DFT results

Crystal  Symmetry  Case  Functional  Calculated band gap [eV]
Ru₂Te₃  R3̄, rhombohedral  -  PBEsol+DMFT  0.00
NiB₂O₄  C2/c, monoclinic  UUDD spin arrangement  PBE0-1/3  7.55